Simulation summary

Q: What does r²SCAN+rVV10 give for the reaction Si-C + H2O → Si-OH + H-C of one molecule with one Si-C bond in hydrogenated amorphous silicon carbonitride (a-SiCN:H, 39 at.% H, Si36N22C28H54 cell) (at one 1.89 Å bond picked as typical, with the attacked Si bonded to 3 N and 1 C, and the leaving C to 2 H and 2 Si at angles of 107°, 110° and 115° to the bond, at the transition state) (remark: the glass is a bond-switching model)?
A: The q_Bader(attacked Si) is 2.99 e, the atoms-in-molecules (AIM) net charge of the leaving carbon is -1.22 e, the partial charge (Bader) on the molecule's O is -1.35 e and the QTAIM charge of the transferred H atom is 0.42 e.